DFT results

| formula | space group | system | method | remark | result |
|---|---|---|---|---|---|
| TiPtS2Se2 | Pm | - | HSE06 | - | theoretical widest gap near the Fermi level 1.070 eV; theoretical gap between filled and empty levels 1.070 eV |
| Ni3Fe2Mn5(1 1 0) slab | P4/mmm | slab thickness = 8.0 Å | PBEsol | doubtful | density of states within about 0.2 eV of the Fermi level 0.879 states/eV per atom; spin polarisation near the Fermi level 9.80 %; largest spin moment on one atom 3.692 μB |
| PdPt5 | P4/mmm | substitutional Cd on the Pd site, 1/4 substitution | SG4 | doubtful: it includes the strain energy of another functional's geometry | substitution energy -0.68 eV |
| Al2BP2As | I-4m2 | Ge substituting for B, 1 in 5 | HSEsol | - | theoretical widest gap near the Fermi level 1.056 eV; theoretical gap between filled and empty levels 0.000 eV |
| ZrS2 | - | substitutional Se on the S site in a sheet, dopant: Se, 3.12% | optB86b-vdW | - | electron affinity 5.37 eV |
| Sn9Y2Mg | P4/mmm | substitutional Hf on the Y site, 1/4 substitution | HSE06 | - | substitution energy 1.95 eV |
| VTaN | P3m1 | neutral vanadium vacancy defect, 27 atoms per supercell, pure elements as reference | PBEsol | - | formation energy 2.95 eV |
| Zn2HgCd2S5(0 1 0) slab | Cm | slab thickness = 6.0 Å | r2SCAN | - | surface energy 0.46 J/m² |
| stannite CdCu2SiTe4 | I-42m | substitutional Pd on the Cu site, 1/8 substitution | r2SCAN | - | substitution energy 0.38 eV |
| Rh4BaSi4 | I4/m | substitutional As on the Si site, 1/12 substitution | HSE12 | - | density of states within about 0.4 eV of the Fermi level 0.231 states/eV per atom |
| Mo2WTaC4 | P3m1 | substitutional P on the C site (next to 3 Ta and 3 W), 1/16 substitution | HSE06 | - | density of states within about 0.4 eV of the Fermi level 0.242 states/eV per atom |
| Pd2ScY | Fm-3m | neutral Pd-on-Y antisite defect, 32-atom supercell | HISS | - | density of states within about 0.4 eV of the Fermi level 0.485 states/eV per atom |